First-principles data

Task: estimate the PBEsol result for tetragonal BaSrW2O8 (I-4, tetragonal).
Answer: lowest optical phonon at the zone centre (negative if imaginary) 60.68 cm⁻¹

Q: What does MACE-MPA-0+D3(BJ) (machine-learned potential) give for rhombohedral Sb2Te3 (R-3m, rhombohedral) ((0001) plane strained biaxially by -4.5%, remaining dimensions unchanged)?
A: The lowest optical phonon at the zone centre (negative if imaginary) is 64.93 cm⁻¹.

Task: estimate the PET-OMat-S (machine-learned potential) result for hexagonal Nb5C6 (P6_3/mcm, hexagonal).
Answer: lowest optical phonon at the zone centre (negative if imaginary) 118.4 cm⁻¹

Task: estimate the PBE result for trigonal Sn2GeSi (P3m1, trigonal) (ε_biax = -0.75% in the (0001) plane).
Answer: lowest optical phonon at the zone centre (negative if imaginary) 39.14 cm⁻¹

Task: estimate the PBE result for HgMgSe2 (P3m1).
Answer: lowest optical phonon at the zone centre (negative if imaginary) 28.28 cm⁻¹

Q: What does PET-OMat-S (machine-learned potential) give for Ta2CrMoP4 (P3m1)?
A: The lowest optical phonon at the zone centre (negative if imaginary) is 105.0 cm⁻¹.

Task: estimate the PBEsol result for ScLuO3 (R-3c).
Answer: lowest optical phonon at the zone centre (negative if imaginary) -249.9 cm⁻¹

Task: estimate the PBEsol result for tetragonal LaFeSi (P4/nmm, tetragonal) (+0.5% [110] uniaxial strain).
Answer: lowest optical phonon at the zone centre (negative if imaginary) 96.85 cm⁻¹